Calculated properties

a calculation of effective masses (r²SCAN on HSE06's structure, without spin-orbit coupling) predicts that AgPtPS2 (P21/c) has an electron effective mass for density of states calculations of 1.56 m0, a valence-band DOS effective mass of 2.89 m0, an avg. m_h* of 2.01 m0, a smallest vertical gap to the next band up among states near the conduction band edge of 0.17 eV, a m*_e along the lightest axis of 0.45 m0 and a largest principal value of the conduction-band effective mass tensor of 1.09 m0.
r²SCAN+rVV10, without spin-orbit coupling, at 300 K gives pyrite-type MgSe2 (Pa-3) an electron effective mass for density of states calculations of 3.08 m0 and a valence-band DOS effective mass of 3.85 m0.
r²SCAN+U+rVV10, without spin-orbit coupling, at 300 K gives La2MgNiO6 (R-3) an electron effective mass for density of states calculations of 2.74 m0 and a valence-band DOS effective mass of 2.90 m0.
r²SCAN+rVV10, without spin-orbit coupling, at 300 K predicts that wurtzite aluminum nitride (P63mc) has an electron effective mass for density of states calculations of 0.31 m0 and a valence-band DOS effective mass of 1.77 m0.
r²SCAN+rVV10, without spin-orbit coupling, at 300 K predicts that ordered CdSe0.25S0.75 (Pmn21) has an electron effective mass for density of states calculations of 0.14 m0 and a valence-band DOS effective mass of 1.66 m0.
DFT-r2SCAN gives Cu2ZnSiTe2S2 (Fmm2) an electron effective mass for density of states calculations of 0.33 m0, a valence-band DOS effective mass of 0.88 m0, a smallest vertical gap to the next band up among states near the conduction band edge of 1.57 eV, a m*_e along the lightest axis of 0.22 m0, a largest principal value of the conduction-band effective mass tensor of 0.51 m0 and a splitting between the spin-up and spin-down conduction band minima of 0.00 eV.
r²SCAN+rVV10 gives chalcopyrite copper aluminum telluride an electron effective mass for density of states calculations of 1.32 m0, a valence-band DOS effective mass of 0.76 m0, a smallest vertical gap to the next band up among states near the conduction band edge of 0.00 eV, a m*_e along the lightest axis of 0.36 m0, a largest principal value of the conduction-band effective mass tensor of 0.46 m0 and a splitting between the spin-up and spin-down conduction band minima of 0.00 eV.
DFT-r2SCAN gives HgTl2O (R3m) an electron effective mass for density of states calculations of 0.56 m0, a valence-band DOS effective mass of 4.92 m0, a ⟨m_h*⟩ (r²SCAN) of 0.38 m0, a smallest vertical gap to the next band up among states near the conduction band edge of 0.74 eV, a m*_e along the lightest axis of 0.14 m0 and a largest principal value of the conduction-band effective mass tensor of 0.40 m0.
DFT-r2SCAN gives Ca4ZnO5 (I4) an electron effective mass for density of states calculations of 0.44 m0, a valence-band DOS effective mass of 15.33 m0, a smallest vertical gap to the next band up among states near the conduction band edge of 1.98 eV, a m*_e along the lightest axis of 0.45 m0, a largest principal value of the conduction-band effective mass tensor of 0.46 m0 and a splitting between the spin-up and spin-down conduction band minima of 0.00 eV.
a calculation of effective masses (r²SCAN on HSE06's structure, without spin-orbit coupling) predicts that ordered MgSe0.2S0.8 (I4/mmm) has an electron effective mass for density of states calculations of 0.72 m0, a valence-band DOS effective mass of 3.10 m0, an avg. m_h* of 1.03 m0, a smallest vertical gap to the next band up among states near the conduction band edge of 0.19 eV, a m*_e along the lightest axis of 0.36 m0 and a largest principal value of the conduction-band effective mass tensor of 0.37 m0.
DFT-r2SCAN gives low-temperature Cu7PS6 an electron effective mass for density of states calculations of 0.63 m0, a valence-band DOS effective mass of 9.90 m0, a smallest vertical gap to the next band up among states near the conduction band edge of 0.68 eV, a m*_e along the lightest axis of 0.66 m0, a largest principal value of the conduction-band effective mass tensor of 0.66 m0 and a splitting between the spin-up and spin-down conduction band minima of 0.00 eV.
DFT-r2SCAN gives Ag2ZnSiO4 (Pc) an electron effective mass for density of states calculations of 0.35 m0, a valence-band DOS effective mass of 12.73 m0, a smallest vertical gap to the next band up among states near the conduction band edge of 3.27 eV, a m*_e along the lightest axis of 0.31 m0, a largest principal value of the conduction-band effective mass tensor of 0.42 m0 and a splitting between the spin-up and spin-down conduction band minima of 0.00 eV.